Q: What does r²SCAN+rVV10 give for HfO2-SiO2-Al2O3-TiO2 glass (25.4 mol% SiO2, 11.6 mol% TiO2 and 5.8 mol% Al2O3, balance HfO2) (remark: a learned potential made the glass)?
A: The dens. is 6.403 g/cm3, the Young's modulus is 117 GPa, the cation coordination number (mean) is 5.42, the average bond length is 1.970 angstrom and the ΔE_form is -3.42 eV atom⁻¹.

Q: What does r²SCAN+rVV10 give for SiO2-MgO-GeO2 glass (20 mol% MgO and 14 mol% GeO2, balance SiO2) (remark: a learned potential made the glass)?
A: The dens. is 2.629 g/cm3, the Young's modulus is 69.2 GPa, the cation coordination number (mean) is 4.11, the average bond length is 1.724 angstrom and the ΔE_form is -2.77 eV atom⁻¹.

Task: estimate the r²SCAN+rVV10 result for In2O3-MgO glass (41.3 mol% MgO, balance In2O3) (remark: a learned potential made the glass).
Answer: dens. 6.153 g/cm3, Young's modulus 111 GPa, cation coordination number (mean) 5.41, average bond length 2.132 angstrom and ΔE_form -2.01 eV atom⁻¹

Task: estimate the r²SCAN+rVV10 result for S40Ge33Se27 glass (remark: a learned potential made the glass).
Answer: dens. 3.273 g/cm3, Young's modulus 16.3 GPa, average CN 2.65, average bond length 2.293 angstrom and ΔE_form -0.247 eV atom⁻¹

Task: estimate the r²SCAN+rVV10 result for Si0.6Mg0.4OxNy glass (N/(N+O) = 0.46) (remark: a learned potential made the glass).
Answer: dens. 2.893 g/cm3, Young's modulus 149 GPa, cation coordination number (mean) 4.29, average bond length 1.864 angstrom and ΔE_form -2.09 eV atom⁻¹

Q: What does r²SCAN+rVV10 give for Si0.62B0.38OxNy glass (N/(N+O) = 0.37) (remark: a learned potential made the glass)?
A: The dens. is 2.321 g/cm3, the Young's modulus is 93.8 GPa, the cation coordination number (mean) is 3.58, the average bond length is 1.592 angstrom and the ΔE_form is -2.04 eV atom⁻¹.

Task: estimate the r²SCAN+rVV10 result for amorphous Ta35Ti35Al30 oxide (remark: a learned potential made the glass).
Answer: dens. 5.398 g/cm3, Young's modulus 118 GPa, cation coordination number (mean) 5.32, average bond length 1.917 angstrom and ΔE_form -3.15 eV atom⁻¹

Q: What does r²SCAN+rVV10 give for CaO-doped SiO2 glass (7 mol% CaO) (remark: a learned potential made the glass)?
A: The dens. is 2.347 g/cm3, the Young's modulus is 70.8 GPa, the cation coordination number (mean) is 4.07, the average bond length is 1.686 angstrom and the ΔE_form is -3.00 eV atom⁻¹.

Task: estimate the r²SCAN+rVV10 result for Te42Ge36Ga22 glass (remark: a learned potential made the glass).
Answer: dens. 5.408 g/cm3, Young's modulus 41.1 GPa, average CN 3.37, average bond length 2.618 angstrom and ΔE_form -0.0667 eV atom⁻¹

Task: estimate the r²SCAN+rVV10 result for SiO2-MgO-Al2O3 glass (39.3 mol% MgO and 15.6 mol% Al2O3, balance SiO2) (remark: a learned potential made the glass).
Answer: dens. 2.862 g/cm3, Young's modulus 110 GPa, cation coordination number (mean) 4.43, average bond length 1.827 angstrom and ΔE_form -3.05 eV atom⁻¹

Q: What does r²SCAN+rVV10 give for amorphous Hf54Zr35Ba11 oxide (remark: a learned potential made the glass)?
A: The dens. is 7.449 g/cm3, the Young's modulus is 125 GPa, the cation coordination number (mean) is 6.59, the average bond length is 2.222 angstrom and the ΔE_form is -3.67 eV atom⁻¹.

Q: What does r²SCAN+rVV10 give for Hf0.86Zr0.14OxNy glass (N/(N+O) = 0.12) (remark: a learned potential made the glass)?
A: The dens. is 9.166 g/cm3, the Young's modulus is 164 GPa, the cation coordination number (mean) is 6.35, the average bond length is 2.119 angstrom and the ΔE_form is -3.45 eV atom⁻¹.

Task: estimate the r²SCAN+rVV10 result for Al2O3/Ta2O5-doped TiO2 glass (13.6 mol% Al2O3 and 4.7 mol% Ta2O5) (remark: a learned potential made the glass).
Answer: dens. 4.288 g/cm3, Young's modulus 137 GPa, cation coordination number (mean) 5.52, average bond length 1.927 angstrom and ΔE_form -3.25 eV atom⁻¹

Task: estimate the r²SCAN+rVV10 result for SiO2-Al2O3-HfO2 glass (34.7 mol% HfO2 and 19.8 mol% Al2O3, balance SiO2) (remark: a learned potential made the glass).
Answer: dens. 4.752 g/cm3, Young's modulus 112 GPa, cation coordination number (mean) 4.81, average bond length 1.864 angstrom and ΔE_form -3.23 eV atom⁻¹

Q: What does r²SCAN+rVV10 give for La2O3-doped SiO2 glass (21.2 mol% La2O3) (remark: a learned potential made the glass)?
A: The dens. is 3.983 g/cm3, the Young's modulus is 73.7 GPa, the cation coordination number (mean) is 5.07, the average bond length is 2.056 angstrom and the ΔE_form is -3.28 eV atom⁻¹.

Q: What does r²SCAN give for Fe82P13Co5 glass (remark: a learned potential made the glass)?
A: The dens. is 7.351 g/cm3, the average CN is 12.5, the average bond length is 2.574 angstrom and the ΔE_form is -0.0347 eV atom⁻¹.

Q: What does r²SCAN+rVV10 give for Ga2O3-Ta2O5 glass (50 mol% Ta2O5, balance Ga2O3) (remark: a learned potential made the glass)?
A: The dens. is 6.558 g/cm3, the Young's modulus is 93.5 GPa, the cation coordination number (mean) is 5.06, the average bond length is 1.929 angstrom and the ΔE_form is -2.58 eV atom⁻¹.

Task: estimate the r²SCAN result for amorphous Fe64P22Co8Si6 (remark: a learned potential made the glass).
Answer: dens. 6.990 g/cm3, average CN 12.0, average bond length 2.544 angstrom and ΔE_form -0.162 eV atom⁻¹

Task: estimate the r²SCAN+rVV10 result for SiOxNy glass (N/(N+O) = 0.75) (remark: a learned potential made the glass).
Answer: dens. 2.911 g/cm3, Young's modulus 212 GPa, cation coordination number (mean) 3.99, average bond length 1.720 angstrom and ΔE_form -1.45 eV atom⁻¹

Task: estimate the r²SCAN result for Co44Fe30Hf15B11 glass (remark: a learned potential made the glass).
Answer: dens. 9.679 g/cm3, average CN 12.1, average bond length 2.578 angstrom and ΔE_form -0.0382 eV atom⁻¹

Q: What does r²SCAN+rVV10 give for SiO2-ZrO2-Al2O3-BaO glass (27.1 mol% ZrO2, 24.9 mol% BaO and 13 mol% Al2O3, balance SiO2) (remark: a learned potential made the glass)?
A: The dens. is 4.027 g/cm3, the Young's modulus is 76.5 GPa, the cation coordination number (mean) is 5.39, the average bond length is 2.181 angstrom and the ΔE_form is -3.30 eV atom⁻¹.

Q: What does r²SCAN+rVV10 give for In2O3-MgO-SnO2 glass (37.5 mol% SnO2 and 25 mol% In2O3, balance MgO) (remark: a learned potential made the glass)?
A: The dens. is 5.959 g/cm3, the Young's modulus is 124 GPa, the cation coordination number (mean) is 5.47, the average bond length is 2.100 angstrom and the ΔE_form is -2.05 eV atom⁻¹.

Task: estimate the r²SCAN+rVV10 result for SiO2-B2O3 glass (25 mol% B2O3, balance SiO2) (remark: a learned potential made the glass).
Answer: dens. 2.104 g/cm3, Young's modulus 44.2 GPa, cation coordination number (mean) 3.60, average bond length 1.536 angstrom and ΔE_form -2.80 eV atom⁻¹

Q: What does r²SCAN+rVV10 give for B2O3-SiO2 glass (41.8 mol% B2O3, balance SiO2) (remark: a learned potential made the glass)?
A: The dens. is 1.997 g/cm3, the Young's modulus is 31.4 GPa, the cation coordination number (mean) is 3.40, the average bond length is 1.487 angstrom and the ΔE_form is -2.71 eV atom⁻¹.